First-principles data

| formula | space group | case | functional | remark | surface energy [J/m²] |
|---|---|---|---|---|---|
| HgZn3Te4(110) surface | Pmn21 | - | r²SCAN+rVV10 | - | 0.34 |
| Ba4Sn11NbO16 | Pm | (10-1) surface | r2SCAN meta-GGA | - | 0.37 |
| Ga16Sn7TcO32 | Cm | (001) surface | r2SCAN meta-GGA | may be polar | 0.76 |
| Cu2MnSn(110) surface | Fm-3m | - | r2SCAN meta-GGA | - | 0.96 |
| ThTa2O7(11-1) surface | C2/m | - | r2SCAN meta-GGA | - | 1.01 |
| cubic Laves phase ZrCo2(311) surface | - | - | r2SCAN meta-GGA | - | 2.33 |
| La2CuS4(110) surface | P21/c | - | r2SCAN meta-GGA | may be polar | 0.66 |
| Sr2InGe3 | P3m1 | (01-11) surface | r2SCAN meta-GGA | - | 0.57 |
| FeNb4Se8(0001) surface | P63/mmc | - | r²SCAN+rVV10 | - | 0.59 |
| ScReAl(121) surface | Imma | - | r2SCAN meta-GGA | - | 2.00 |
| LiMg2Ga(110) surface | Fm-3m | - | r2SCAN meta-GGA | - | 0.67 |
| ScMoSi(21-30) surface | P-62m | - | r2SCAN meta-GGA | - | 2.13 |
| Ba12MgAu7 | R-3 | (10-11) surface | r2SCAN meta-GGA | - | 0.35 |
| Fe6CoSi(02-21) surface | R-3m | - | r2SCAN meta-GGA | - | 2.57 |
| Er3InS6 | Cmc21 | (221) surface | r2SCAN meta-GGA | - | 0.60 |
| Ca2Pd6Sb(0001) surface | R-3m | - | r2SCAN meta-GGA | - | 0.98 |